Formula; Symmetry; System; Functional; On-site force constant of Se (softest direction) [eV/Å²]; On-site force constant of Se (intermediate direction) [eV/Å²]; On-site force constant of Se (stiffest direction) [eV/Å²]
bixbyite In2O3; Ia-3; Se on O's site, charge +4, Se relaxed off the site, like an interstitial beside a vacancy; DFT (PBEsol); 8.1; 21.7; 26.6